Calculated properties

* FeMn2Pt2Ni4 in Immm: BLYP (remark: not the ground state; doubtful: it includes the strain energy of another functional's geometry) ΔH_mix relative to FePt4Ni4 (I4/mmm) and FeMn4Ni4 (I4/mmm) -83.08 meV per atom